First-principles data

DFT (r2SCAN) gives 4H-SiC (P63mc) with Ga on 2.78% of the Si sites (1.3×10²¹ cm⁻³) (periodic array of neutral dopants, site beside 4 C (hexagonal), at the undoped r2SCAN lattice, site symmetry 3m, no spin-orbit coupling) (remark: not checked against measurements; another form is close in energy, and other methods may prefer it) a number of free holes per dopant of 1.
HSE06 on r2SCAN geometries predicts that SiGe (F-43m) with a substitutional aluminum concentration of 1.5×10²¹ cm⁻³ (6.25% of the silicon sublattice) (neutral dopants arranged periodically in an ordered alloy, fixed undoped r2SCAN cell, without spin-orbit interaction) (remark: not checked against measurements) has a number of free holes per dopant of 1 and a calculated band gap of the undoped host of 1.091 eV.
TASK on r2SCAN geometries gives boron-doped SiGe (F-43m) with a dopant concentration of 3.7×10²⁰ atoms/cm³ (1.56% of the silicon replaced) (neutral dopants arranged periodically in an ordered alloy, fixed undoped r2SCAN cell, without spin-orbit interaction) (remark: not checked against measurements) a number of free holes per dopant of 1.
TASK on r2SCAN geometries gives In-doped Si (Fd-3m, 7.7×10²⁰ cm⁻³, 1.56 at.% substitutional In) (neutral dopants arranged periodically, fixed undoped r2SCAN cell, without spin-orbit interaction) (remark: not checked against measurements) a number of free holes per dopant of 1.
LAK on r2SCAN geometries predicts that Ga-site-doped GaN (P63mc, [Mg]/([Mg]+[Ga]) = 6.25%, N_Mg = 2.7×10²¹ cm⁻³) (neutral dopants arranged periodically, fixed undoped r2SCAN cell, without spin-orbit interaction) (remark: not checked against measurements) has a number of free holes per dopant of 1.
LAK on r2SCAN geometries gives Al-doped Ge (Fd-3m, 8.1×10²⁰ cm⁻³, 1.85 at.% substitutional Al) (regularly spaced neutral dopants, constrained to the pristine r2SCAN cell, no SO coupling, CBM assigned to the L point) (remark: not checked against measurements) a number of free holes per dopant of 1.
HSE06 on r2SCAN+rVV10 geometries gives 2H-phase WS2 (P63/mmc) with 12.5% substitution of Nb for W (dopant density 2.3×10²¹ cm⁻³) (bulk layered material, ordered neutral dopants, lattice constants fixed at pristine r2SCAN+rVV10 values, SOC neglected) (remark: not checked against measurements) a number of free holes per dopant of 1 and a calculated band gap of the undoped host of 1.576 eV.
TASK on r2SCAN geometries gives boron-doped SiGe (F-43m) with a dopant concentration of 7.3×10²⁰ atoms/cm³ (3.12% of the silicon replaced) (neutral dopants arranged periodically in an ordered alloy, fixed undoped r2SCAN cell, without spin-orbit interaction) (remark: not checked against measurements) a number of free holes per dopant of 1.